Simulation summary

Crystal & Symmetry & System & Theory & Remark & Average nearest-neighbor outward relaxation at the defect site [angstrom] & Largest host-atom relaxation distance [angstrom] \\
\hline
Ag$_2$Ta$_8$O$_{21}$ & C2/m, no. 12 & neutral Ta monovacancy (VTa) (site 1 of 4), 31 atoms per supercell & r²SCAN & doubtful: the cell, or its vacuum, may be too small for this result & 0.310 & 0.534 \\
ZrTiNbN$_3$ & Imm2, no. 44 & neutral Ti monovacancy (VTi), 30 atoms per supercell & GGA-PBEsol & - & 0.100 & 0.133 \\
HfZr3CN3 & R3m & neutral Hf-on-Zr antisite (site 3 of 3), 32-atom cell & r²SCAN & - & -0.026 & 0.031 \\
ordered In$_{0.5}$Ga$_{0.5}$AlSe$_3$ & P1, no. 1 & neutral Se monovacancy (VSe) (site 2 of 6), 30 atoms per supercell & GGA-PBEsol & - & -0.498 & 0.601 \\
TaMo3S8 & P-6m2 & neutral Mo vacancy (site 1 of 2), 36-atom cell & PBE+D3(BJ) & - & 0.063 & 0.109 \\
KRbSn2O3 & R-3m & neutral Rb vacancy, 28-atom cell & DFT-LDA & - & 0.120 & 0.122 \\
HfWCN & P3m1, no. 156 & neutral N monovacancy (VN), 36 atoms per supercell & r²SCAN & - & 0.025 & 0.031 \\
TaNbO$_5$ & Pm, no. 6 & neutral O monovacancy (VO) (site 4 of 5), 28 atoms per supercell & GGA-PBEsol & - & 0.021 & 0.200 \\